DFT results

| Formula | Space group | Case | Functional | Result |
|---|---|---|---|---|
| Mn2CoSn | Imm2 | - | r2SCAN | modulus of rigidity (G) 43 GPa; Young's modulus 113 GPa |
| YNbGe | P4/nmm | - | r2SCAN, harmonic | lowest Γ-point optical phonon frequency (r2SCAN, negative if imaginary) 115 cm-1; ω_max(Γ) (r2SCAN, no LO-TO splitting) 260 cm-1; lowest wavenumber of the cell-doubling phonons calculated with r2SCAN (negative if imaginary) 55 cm-1; frequency of the most unstable phonon mode from r2SCAN (negative, or 0 if all modes are stable) 0 cm-1; maximum phonon frequency (r2SCAN) 260 cm-1; mean vibrational frequency from the r²SCAN functional 167 cm-1 |
| In2SnO5 | Pnnm | - | r2SCAN | atomic volume 16.4 Å^3/atom |
| BiCu3Se4 | I-42m | (102) surface | r2SCAN | electron work function 5.13 eV |
| B19 MgCd | - | (111) slab | r2SCAN | γ_surf 0.67 J/m^2 |
| Ca2CoRu3B4 | P-4m2 | - | r2SCAN | atomic volume 14.8 Å^3/atom |
| YMnB4 | Pbam | - | r2SCAN | atomic volume 9.7 Å^3/atom |
| Mg4HgO5 | C2/m | - | r2SCAN | bulk modulus K 153 GPa |